Calculated properties

Task: estimate the dielectric-dependent range-separated hybrid r2SCAN result for Ti atom adsorbed on the surface of a freestanding 1T-ZrSe2 monolayer (remark: its spin or shape changed in this method; such values missed their lab check).
Answer: (-/2-) double acceptor level above the valence band 1.72 eV, (-/2-) double acceptor level below the conduction band 0.10 eV and vacuum-referenced (-1/-2) charge transition level -4.78 eV

Task: estimate the HSE06 result for a H_O center in B-diniobium pentoxide (site 8f (2 × Nb, mean bond length 1.94 Å)) (remark: the host's gap is unsure; this method missed its lab check).
Answer: (+/0) donor level above the valence band 3.68 eV and (+/0) donor level below the conduction band 0.49 eV

Q: What does DD-PBE0 on r2SCAN geometries give for an extra Rh atom in amorphous Si3N4 (mean over cells' lowest sites) (remark: not checked against measurements; a learned potential made the glass; the guest binds to a flaw of the glass in some cells; charge or spin leaves the guest in some cells; an electronic state is unsure)?
A: The (3+/2+) triple donor level above the valence band is 0.77 eV.

Q: What does rev-vdW-DF2 give for Ti atom adsorbed on the surface of a freestanding 1T-ZrS2 monolayer (remark: such values missed their lab check)?
A: The (2+/+) double donor level above the valence band is 0.35 eV, the (2+/+) double donor level below the conduction band is 0.79 eV, the vacuum-referenced (+2/+1) charge transition level is -6.24 eV, the (+/0) donor level above the valence band is 0.81 eV, the (+/0) donor level below the conduction band is 0.33 eV and the vacuum-referenced (+1/0) charge transition level is -5.78 eV.